formula & symmetry & system & functional & remark & result & measured \\
\hline
TaRuCoAl$_{9}$ & R3 & - & SOGGA & - & density of states within about 0.4 eV of the Fermi level 0.549 states/eV per atom; spin polarisation near the Fermi level -23.04 %; largest spin moment on one atom 1.069 μB & - \\
Cd$_{5}$Hg$_{2}$S$_{6}$Se & R3m & - & r²SCAN & - & formation energy -0.6 eV/atom & - \\
Fe$_{2}$BC$_{3}$ & Fmm2 & - & PBEsol+DMFT & - & largest lasting moment of a d shell in the paramagnet 1.378 μB; largest instantaneous moment of a d shell 2.147 μB; mass enhancement of the quasiparticles 2.614 & - \\
Pt$_{3}$Cu$_{5}$ & I$\bar{4}$m2 & - & EAM (force field) & - & lowest optical phonon at the zone centre (negative if imaginary) 87.19 cm⁻¹ & - \\
SO$_{3}$ & P$\bar{4}$2$_{1}$c & - & r2SCAN+rVV10 & - & mean electron effective mass 0.76 m_e & - \\
Mg2Cu3Si-type Mn$_{2}$Co$_{3}$Ge & - & - & WC & - & net magnetic moment 1.9 μB/atom & - \\
AuCoCl3 & Cmc21 & - & rev-vdW-DF2 & - & volume 22 Å³/atom & - \\
Sc$_{3}$Mn$_{2}$IrSnGe$_{2}$ & Amm2 & +1.5% uniaxial deformation along [010] & GGA-PBEsol & - & longest distance from Ir to its first shell of neighbours 2.810 Å; mean transverse strain -0.377 % & - \\
CaMnAl6 & P4/mmm & - & HSE & doubtful & lowest optical phonon at the zone centre (negative if imaginary) 115.8 cm⁻¹ & - \\
C3H6N8 & P-1 & at 1 GPa & HSEsol & - & calculated smallest direct gap 5.251 eV & - \\
chalcopyrite MgSiP$_{2}$ & - & - & HSE & - & lattice constant a 5.711 Å; lattice constant c 10.17 Å; density 2.290 g/cm³; mean distance to the nearest neighbour 2.320 Å; shortest distance from P to its first shell of neighbours 2.247 Å; longest distance from P to its first shell of neighbours 2.247 Å & a = 5.718 Å (chalcopyrite, 298 K), density = 2.296 g/cm³ (chalcopyrite, X-ray) \\
K$_{2}$CaTa$_{2}$O$_{7}$ & I4/mmm & - & GGA-PBEsol & without LO-TO splitting & highest zone-center phonon frequency 800 cm-1 & - \\
Ag$_{8}$SbP$_{2}$ & C2/m & - & HSE & - & density of states within about 0.4 eV of the Fermi level 0.176 states/eV per atom & - \\
PPbF$_{7}$ & P$\bar{1}$ & - & r2SCAN+rVV10 & - & shear modulus (Hill average) 19.95 GPa; Young's modulus (Hill average) 51.66 GPa; Poisson's ratio (Hill average) 0.295 & - \\
LaLiIn & P6$_{3}$/mmc & - & PET-MAD-S 1.6 (machine-learned potential) & - & bulk modulus 40 GPa & - \\
Ru$_{2}$Ge$_{3}$ & R$\bar{3}$c & biaxially strained by -0.5% in the (10$\bar{1}$0) plane & GGA-PBEsol & - & energy relative to the unstrained cell 0.727 meV/atom; mean in-plane stress, positive in tension -1.283 GPa & - \\